DFT results

A B–K defect pair (B_Si–K_i) in alpha-quartz silicon(IV) oxide [P3221] (most stable geometry for each charge state) was studied in HSE (remark: depends on the cell's size; not checked against measurements), where its pressure derivative of the (+1/0) level position above the valence-band maximum equals -71 meV/GPa and its ∂(E_CBM − ε(+1/0))/∂P equals 176 meV/GPa.